Simulation summary

[transition-state theory on ωB97M-V//r2SCAN+rVV10] otherwise H-covered Si(001) with a (2×1) reconstruction, reaction Ge2H6(g) → GeH3* + GeH3* (dissociative adsorption; GeH3 goes to the Si atom and GeH3 to the Ge atom) at the two atoms of one dimer (bare Si and bare Ge), 2.36 nm² supercell (remark: r2SCAN+rVV10 missed its lab check on barriers; a lower path may exist): log10 of the rate of crossing the barrier in s⁻¹ (from the gas at 1 Torr, per free site, 400 °C) = -0.7, log10 of the rate of crossing the barrier in s⁻¹ (from the gas at 1 Torr, per free site, 600 °C) = -0.1, log10 of the rate of crossing the barrier in s⁻¹ (from the gas at 1 Torr, per free site, 800 °C) = 0.4, log10 of the rate of crossing the barrier in s⁻¹ (from the gas at 1 Torr, per free site, 1000 °C) = 0.7, log10 of the rate constant of crossing the barrier in s⁻¹ (from the adsorbed state, 400 °C) = 6.0, log10 of the rate constant of crossing the barrier in s⁻¹ (from the adsorbed state, 600 °C) = 7.5
[r2SCAN+rVV10] HfCp(NMe2)3 adsorbed on Mo(110), with half a layer of O in threefold hollows (2×1), coverage 0.89 per nm², intact (remark: at best metastable, as a reacted form is lower in r2SCAN+rVV10): net Bader charge on the adsorbate = 0.27 e, work function change on adsorption = -1.44 eV
[scalar-relativistic r2SCAN] isolated neutral S–Ta diatomic system, lowest electronic state found, relative to the separated-atom limit (remark: not checked against measurements): interaction energy (0.25 Å apart) = 10790.6 eV, interaction energy (0.3 Å apart) = 6862.5 eV, interaction energy (0.35 Å apart) = 4586.0 eV, interaction energy (0.4 Å apart) = 3179.6 eV, interaction energy (0.45 Å apart) = 2248.0 eV, interaction energy (0.5 Å apart) = 1610.7 eV
[DD-RSH-CAM] monoclinic ZrO2 in #14, Ru_Zr defect (remark: a charge may not be stable; the carriers may be the host's own; a further charge may be stable): highest stable charge = 4 e
[ωB97M-V/SMD//B3LYP-D4 with 12 explicit outer waters] aqueous [CoF3(H2O)3], octahedral, singlet: total intrinsic atomic orbital charge on the outer waters = 0.21 e
[HSE06 ΔSCF on r2SCAN+rVV10 geometries] hydroxylated monoclinic HfO2(-111), with 2.3 terminal OH and 2.3 bridging OH per nm², Hf atom (in C9H24HfN3; bonded to 3 N, and to 2 O of the surface) of the adsorbed product of the step O-H* + Hf(NEtMe)4 → O-Hf(NEtMe)3* + HNEtMe, coverage 0.76 per nm² (remark: not checked against measurements; the product may have lower forms; less sure for a transition metal in a compound): core-level Hf 4f7/2 binding-energy shift (relative to Hf bonded to 4 N in gaseous Hf(NEtMe)4) = 0.50 eV
[harmonic transition-state theory on rev-vdW-DF2] breakup of surface-bound CH2NH into surface-bound CHNH and H fragments on (021)-oriented, Si-terminated C49 TiSi2 (crystal axes chosen so that a < c < b) (remark: this method missed its lab check on barriers): log10 of the backward rate constant in s⁻¹ (300 °C, per site at unit coverages) = 7.2, log10 of the reaction probability per collision from the gas (300 °C) = 0.0
[PBE0-D3(BJ)//ωB97X-D3(BJ)] gas-phase dissociative electron attachment e⁻ + Rh(thd)(CO)2 → Rh(CO)2 + thd⁻, thd: 2,2,6,6-tetramethyl-3,5-heptanedionato (remark: not checked against measurements): thermochemical threshold energy at 0 K = 1.39 eV